formula, symmetry, theory, result
BaAgAs2, Cmcm, r2SCAN+rVV10, mean Bader basin volume (Ba) 26.7 Å³; mean Bader basin volume (Ag) 20.2 Å³; mean Bader basin volume (As) 26.4 Å³
AlVO3, P-1, r2SCAN+U shifted to the HSE06 gap, onset of direct absorption at 1 per μm 3.01 eV; calculated onset above band gap 0.11 eV; onset of direct absorption at 10 per μm 3.21 eV; direct absorption at 589 nm 0.00 per μm; efficiency of an ideal solar cell 0.5 μm thick by direct absorption 4.2 %
Y3BS2, Fddd, DFT (r2SCAN), formation energy -1.71 eV per atom
Y6Rh5Ir, Cmmm, DFT (r2SCAN), width of hyperbolic range 0.00 eV; mean interband ε2 from 800 to 2500 nm 36
Ti3Ir4Zn, Pmma, DFT (r2SCAN), states at Fermi level with spin-orbit coupling 0.77 per eV per atom; cohesive energy with spin-orbit coupling 5.93 eV/atom
Sr2YRuO6, P2_1/c, DFT (r2SCAN), bulk modulus 150 GPa
Cs3CaGe2Cl9, P-3m1, r2SCAN+rVV10, distance to the next valence band 1.89 eV
C11H16N2O6Zn, P1, r2SCAN+rVV10, energy above hull 128 meV/atom; cohesive energy 4.68 eV/atom; density 1.81 g/cm³
(NH4)2VOF4, Pna2_1, hybrid DFT (HSE06), sizes of the largest moments within atomic spheres (V) 0.73 μB
ScMnFeB2, I-4m2, DFT (r2SCAN), resistivity times mean free path along worst axis 78.0 ×10⁻¹⁶ Ω m²
Zn3AsP, P2_1/m, DFT (r2SCAN), formation energy -0.16 eV per atom
Cs2SrU3Se8, R3m, r2SCAN+rVV10, nearest neighbours (U–Se) 2.83 Å; nearest neighbours (Sr–Se) 3.01 Å; nearest neighbours (Cs–Se) 3.40 Å
Hf4Rh5In, P4/mmm, DFT (r2SCAN), mean Bader basin volume (Hf) 13.1 Å³; mean Bader basin volume (Rh) 20.5 Å³; mean Bader basin volume (In) 16.4 Å³
Eu2Sn, P63/mmc, DFT (r2SCAN), nearest neighbours (Eu–Sn) 3.22 Å; nearest neighbours (Eu–Eu) 3.60 Å
RbGeSbBr6, P312, r2SCAN+rVV10, quadrupole coupling size (Ge) 1.23 MHz; highest NQR line (Ge) 0.206 MHz; field gradient Vzz (Sb) -0.37 ×10²¹ V/m²; field gradient's asymmetry (Sb) 0.00; quadrupole coupling size (Sb) 4.88 MHz; highest NQR line (Sb) 1.46 MHz
Hg2CuTi-type Fe2CrGa, -, DFT (r2SCAN), absorption of a small sphere in water (400 to 700 nm) 14 μm²/μm³; absorption of a small sphere in water (700 to 1350 nm) 3.8 μm²/μm³
Ba2IrZnN, P4/mmm, r2SCAN+rVV10, quadrupole coupling size (Zn) 12.7 MHz; highest NQR line (Zn) 3.81 MHz; field gradient Vzz (N) -4.29 ×10²¹ V/m²; field gradient's asymmetry (N) 0.00; quadrupole coupling size (N) 2.12 MHz; highest NQR line (N) 1.59 MHz
Ni2PdCu6, P-6m2, DFT (r2SCAN), nearest neighbours (Cu–Cu) 2.39 Å; nearest neighbours (Ni–Cu) 2.49 Å; nearest neighbours (Pd–Pd) 2.54 Å
RbAgPbCl6, P312, r2SCAN+rVV10, volume 31.6 Å³ per atom
CaPd2AsP, I4mm, DFT (r2SCAN), states at the Fermi level per eV per atom of its element (Ca 3d) 0.22; states at the Fermi level per eV per atom of its element (Pd 4d) 0.33; states at the Fermi level per eV per atom of its element (As 4s) 0.044; states at the Fermi level per eV per atom of its element (As 4p) 0.37; states at the Fermi level per eV per atom of its element (P 3p) 0.38
LiPdPaS3, Cmcm, r2SCAN+rVV10 shifted to the HSE06 gap, refractive index at long wavelengths 2.94; electronic permittivity 8.62; refractive index at 589 nm 4.02; birefringence at long wavelengths 0.491; birefringence at 589 nm 1.322; onset of direct absorption at 1 per μm 2.04 eV
AgAu2In2, P4/mbm, DFT (r2SCAN), mean Bader basin volume (Ag) 20.7 Å³; mean Bader basin volume (Au) 22.8 Å³; mean Bader basin volume (In) 18.5 Å³
GdMg, P4/mmm, DFT (r2SCAN), bulk modulus 41 GPa
Fe12As5, R32, DFT (r2SCAN), resistivity times mean free path along worst axis 58.2 ×10⁻¹⁶ Ω m²; spin polarisation of current 41 %
Fr2RaNb2O7, C2/m, DFT (r2SCAN), mean electron effective mass 1.10 electron masses
NiPdO3, R-3, r2SCAN+U, distance to the next valence band of its spin 0.01 eV
Mg2Si, Pnma, DFT (r2SCAN), mean interband ε2 from 800 to 2500 nm 6.1
C13H21NaO4, P1, r2SCAN+rVV10, "electrons per atom (filled shells, H 1s) 0.7; band centre from the valence band top (filled shells, H 1s) -5.10 eV; electrons per atom (filled shells, C 2p) 2.9; band centre from the valence band top (filled shells, C 2p) -4.27 eV; electrons per atom (filled shells, O 2p) 4.9; band centre from the valence band top (filled shells, O 2p) -3.40 eV"
PtAu2Ga6, Immm, DFT (r2SCAN), interband ε2 (0.5 eV) 53; interband ε2 (0.75 eV) 38; interband ε2 (1 eV) 27; interband ε2 (1.25 eV) 20; interband ε2 (1.5 eV) 14; interband ε2 (2 eV) 11
CsNaHfBr6, P-31c, hybrid DFT (HSE06), calculated least direct gap 4.72 eV; calculated band gap with spin-orbit coupling 4.56 eV; calculated least direct gap with spin-orbit coupling 4.56 eV
Ra3Bi2MgO9, P-3m1, DFT (r2SCAN), sunlight absorbed by an opaque piece 84 %; daylight through a 10 nm film 82 %; width of hyperbolic range 0.00 eV; mean interband ε2 from 800 to 2500 nm 2.1
Ca2CrO3(PO4), Cm, r2SCAN+U, formation energy -2.77 eV per atom